DFT results

Q: What does B2GP-PLYP-D3(BJ)//ωB97X-D3(BJ) give for the gas-phase electron-impact dissociative ionization LuI + e⁻ → Lu⁺ + I + 2e⁻ (remark: not checked against measurements; includes a large, rough spin-orbit shift)?
A: The thermochemical threshold at 0 K is 9.37 eV.

Q: What does CCSD(T)//ωB97X-D3(BJ) give for the electron-attachment-induced fragmentation of vapor-phase IrHCl2 into IrCl2⁻ and neutral H (remark: not checked against measurements)?
A: The thermochemical threshold at 0 K is -0.32 eV.

Task: estimate the B2GP-PLYP-D3(BJ)//ωB97X-D3(BJ) result for dissociative electron attachment to gas-phase PbF2 yielding F⁻ and PbF (remark: not checked against measurements).
Answer: thermochemical threshold at 0 K 1.07 eV

Q: What does PBE0-D3(BJ)//ωB97X-D3(BJ) give for the gas-phase ion-pair dissociation e⁻ + C4H2 → CHCCC⁺ + H⁻ + e⁻ (parent molecule: butadiyne) (remark: not checked against measurements)?
A: The thermochemical threshold at 0 K is 14.82 eV.

Q: What does B2GP-PLYP-D3(BJ)//ωB97X-D3(BJ) give for the electron-induced cleavage of a free SiCl(NH2)2 molecule into neutral SiCl(NH2), the NH2⁺ fragment ion and 2 outgoing electrons (remark: not checked against measurements)?
A: The thermochemical threshold at 0 K is 13.60 eV.

Task: estimate the CCSD(T)//ωB97X-D3(BJ) result for the reaction C2HF5(g) + e⁻ → CF3⁺(g) + CHF2(g) + 2e⁻ (parent molecule: pentafluoroethane).
Answer: thermochemical threshold at 0 K 13.16 eV

Task: estimate the PBE0-D3(BJ)//ωB97X-D3(BJ) result for the gas-phase dissociative ionization e⁻ + TeO2Br → TeO2 + Br⁺ + 2 e⁻ (remark: not checked against measurements).
Answer: thermochemical threshold at 0 K 12.75 eV

Q: What does CCSD(T)//ωB97X-D3(BJ) give for the gas-phase electron–PO2Br collision process yielding the POBr⁺ fragment ion, a neutral O atom and 2 free electrons (remark: not checked against measurements)?
A: The thermochemical threshold at 0 K is 15.55 eV.